Formula & Symmetry & Functional & Result \\
\hline
NiRu4Ir5 & P4/mmm & r²SCAN & 3d-projected electron count per Ni site in the occupied bands 8.7; occupied Ni 3d band centre relative to E_F -2.01 eV; 4d-projected electron count per Ru site in the occupied bands 7.2; occupied Ru 4d band centre relative to E_F -3.34 eV; 5d-projected electron count per Ir site in the occupied bands 7.8; occupied Ir 5d band centre relative to E_F -3.83 eV \\
CaMg2Au2In2 & R-3m & r²SCAN & 5d-projected electron count per Au site in the occupied bands 9.7; occupied Au 5d band centre relative to E_F -5.14 eV; 5s-projected electron count per In site in the occupied bands 1.6; occupied In 5s band centre relative to E_F -5.77 eV; 5p-projected electron count per In site in the occupied bands 3.0; occupied In 5p band centre relative to E_F -2.51 eV \\
K3CeAc3O8 & R-3m & r²SCAN & 3p-projected electron count per K site in the occupied bands 5.9; potassium 3p band centre (filled states only, valence band top at zero) -12.45 eV; 5d-projected electron count per Ce site in the occupied bands 1.5; cerium 5d band centre (filled states only, valence band top at zero) -1.73 eV; 4f-projected electron count per Ce site in the occupied bands 0.9; cerium 4f band centre (filled states only, valence band top at zero) -0.55 eV \\
Zr12In3Bi & Pmmm & r²SCAN & 6s-projected electron count per Bi site in the occupied bands 1.6; occupied Bi 6s band centre relative to E_F -11.91 eV; 6p-projected electron count per Bi site in the occupied bands 3.6; occupied Bi 6p band centre relative to E_F -3.78 eV \\